First-principles data

At the DFT-PBEsol level, Si(111) terminated with 2/3 H and 1/3 Cl under −3% strain shows a grafting reaction energy of -0.228 eV per site.
According to DFT-PBEsol, the CH3/OH-functionalized Ge(111) surface (coverages of ⅔ and ⅓, respectively) at a strain of −1% has a grafting reaction energy of 0.321 eV per site.
According to DFT-PBEsol, ⅔ CH3 + ⅓ Br on Si(111) at −2% strain has a grafting reaction energy of -0.0374 eV per site.
According to VASP (PBE), Si(111) with mixed As/CF3/P termination (1/3 ML each) under −0.5% strain has a grafting reaction energy of -0.00468 eV per site, an IE of 5.96 eV and an electron affinity of 5.44 eV.
At the DFT-PBEsol level, Br on the Si face of 3C-SiC(111) at −2.5% strain shows a grafting reaction energy of 0.435 eV per site.
According to VASP (PBE), C-face 3C-SiC(111) terminated with 2/3 H and 1/3 F under −0.5% strain has a grafting reaction energy of 0.476 eV per site.
At the DFT-PBEsol level, Si-face 3C-SiC(111) terminated with 2/3 ML CN and 1/3 ML I under −2% strain shows a grafting reaction energy of 0.460 eV per site.
At the DFT code (LDA) level, the OH-functionalized Ge(111) surface strained by +1% shows a grafting reaction energy of -0.0279 eV per site, an IE of 5.82 eV and an electron affinity of 5.82 eV.
According to DFT-PBEsol, ⅓ Cl + ⅓ F + ⅓ H on diamond (111) at +1% strain has a grafting reaction energy of 0.841 eV per site.
According to DFT-PBEsol, mixed 1:1:1 Cl:F:N monolayer on Ge(111) (full coverage, ε = −2%) has a grafting reaction energy of 0.630 eV per site.
At the DFT-PBEsol level, ⅓ H + ⅓ I + ⅓ OCH3 on Si(111) at −1.5% strain shows a grafting reaction energy of -0.379 eV per site.
According to VASP (PBE), CN-terminated Si-face 3C-SiC(111) has a grafting reaction energy of 0.430 eV per site, an IE of 10.5 eV and an electron affinity of 9.19 eV.